Calculated properties

Ru₄Ni₃, (100) film, slab thickness ca. 8 Å, Miller indices {221} in the underlying cubic lattice, Ir substitution at the outermost Ru positions by DFT (PBEsol) -> D(E) averaged from about 0.2 eV below to about 0.2 eV above EF 1.440 states/eV per atom
TaNb₂WS₈ (space group R3m), Cl_S (site 5 of 8), 1/24 substitution by OFR2 -> D(E) averaged from about 0.4 eV below to about 0.4 eV above EF 0.503 states/eV per atom
ScNi₂Cu₄ (space group I4/mmm), Lu_Sc, 1/4 substitution by mBEEF -> D(E) averaged from about 0.4 eV below to about 0.4 eV above EF 0.614 states/eV per atom
TaMo5 (space group P-3m1), (10-10) surface, 11.6 Å film by HSEsol+SOC (remark: doubtful: it includes the strain energy of another functional's geometry) -> E_surf 3.58 J m⁻²
TiTaRuCo (space group Pmmm), W substituting for Ta, 1 in 8 by HSE06 hybrid DFT (remark: doubtful: it includes the strain energy of another functional's geometry) -> energy of substitution 1.26 eV
Ag3PSe4 (space group I-42m), Zn substituting for Ag (site 1 of 2), 1 in 12 by vdW-DF2 -> energy of substitution -0.36 eV
La₂Au₄Ag₃, (001) film, thickness: approx. 7 Å, indexing: ordered cell, substitution: Pt for outermost Au by DFT-LDA -> theoretical bandgap 0.00 eV
ScNiC₂ (space group P4/nmm) by DFT (PBEsol) -> heat of formation -0.37 eV per atom